1. AgAsCdS4 (I-4): PBEsol (remark: doubtful) static dielectric constant 11.5
2. B2GaP3 (P3m1), biaxially strained by +1.6% in the (0001) plane, cell otherwise fixed: HSE06 computed smallest direct gap 1.956 eV, energy relative to the unstrained cell 7.105 meV/atom, mean in-plane stress, positive in tension 4.833 GPa
3. Ge4Pb3Sn5 (Cm): N12 formation energy 0.22 eV/atom
4. Mg3OSSe (Cc): SevenNet-l3i5 (machine-learned potential) highest zone-centre vibration of the computed cell 470.0 cm⁻¹, energy of mixing from Mg3S2Se and Mg3O2Se in the Cc structure 40.28 meV/atom
5. Lu2S2Te (Immm): PET-OMat-S (machine-learned potential) formation energy -1.83 eV/atom
6. Br4HgK2 (C2/m): r²SCAN volume 34.2 Å³/atom
7. Ba2ZnTeO6 (Fm-3m): PBEsol highest zone-centre vibration of the computed cell 679.7 cm⁻¹
8. Rh7W (Fm-3m): r²SCAN computed band gap 0.00 eV
9. GeNbRu2 (Fm-3m): rev-vdW-DF2 density of states within about 0.2 eV of the Fermi level 1.498 states/eV per atom, mean Fermi velocity 1.845 10⁵ m/s
10. AuCs3O (P6_3/mmc): PBEsol formation energy -0.74 eV/atom
11. Ba2O6RuSr (I4/m): r²SCAN (remark: not the ground state) net magnetic moment 0.20 μB/atom
12. La2OS2 (Ibam): MACE-MPA-0 (machine-learned potential) lowest optical phonon at the zone centre (negative if imaginary) 90.85 cm⁻¹